In experiments on undoped TiZnO3 (R-3), the band gap is 3.1 eV. With PBE0, we obtain for a Ca(Zn) center in LN-type TiZnO₃ (1/8 substitution) a calculated widest gap near the Fermi level of 5.215 eV and a calculated gap between filled and empty levels of 5.215 eV.

Calculations on Ru2NiCu5 (P3m1) with HSE06 (remark: doubtful: it includes the strain energy of another functional's geometry) yield a formation energy of 0.21 eV/atom.

With TM, we obtain for a (100)-oriented film of InAg₅Au₄ (thickness t ≈ 7 Å (ordered-cell indices), Pt substitution at the outermost Ag sites) (remark: doubtful) a density of states within about 0.2 eV of the Fermi level of 0.278 states/eV per atom.

Calculations on CoRuNi4Cu6 (Cm) with PBEsol+DMFT yield a largest lasting moment of a d shell in the paramagnet of 0.980 μB, a largest instantaneous moment of a d shell of 1.625 μB and a mass enhancement of the quasiparticles of 2.033.

With r²SCAN-L, we obtain for a Ni(Au) center in body-centered cubic Au (1.85% Ni doping) a density of states within about 0.4 eV of the Fermi level of 0.323 states/eV per atom.

With optPBE-vdW, we obtain for a Pb(Mo) center in MoN (P3m1) (1/18 substitution) (remark: doubtful: it includes the strain energy of another functional's geometry) a substitution energy of 4.39 eV.

Calculations on the (110) GaCoFeTi surface (F4̄3m) (6.1 Å thick) with MACE-MPA-0 (machine-learned potential) yield a surface energy of 2.11 J/m2.

With PBEsol, we obtain for a C(N) center (site 4 of 8) in Mo₃NbN₄ (P3m1) (4.17% C doping) a density of states within about 0.4 eV of the Fermi level of 0.365 states/eV per atom.